Calculated properties

HSE gives CGePb4Sn2 (R3m) a density of states within about 0.4 eV of the Fermi energy of 0.260 states/eV per atom and a Γ-point frequency of the computational cell's topmost phonon branch of 602.6 cm-1.
r²SCAN+SOC predicts that Ag2BaY (P4/mmm) has a density of states within about 0.4 eV of the Fermi energy of 0.784 states/eV per atom.
GGA-PBEsol predicts that Hf2Ir9Ti (P-3m1) has a density of states within about 0.4 eV of the Fermi energy of 0.700 states/eV per atom, a polycrystalline shear modulus in the Voigt-Reuss-Hill approximation of 168.0 GPa, an isotropic Young's modulus in the Voigt–Reuss–Hill (VRH) scheme of 428.2 GPa, a Γ-point frequency of the computational cell's topmost phonon branch of 243.4 cm-1, a ΔE_mix vs. Pm-3m TiIr3 and Pm-3m HfIr3 of 8.935 meV/atom and a VRH Poisson's ratio of 0.274.
TM gives FeMn (P4/mmm) a density of states within about 0.4 eV of the Fermi energy of 1.536 states/eV per atom.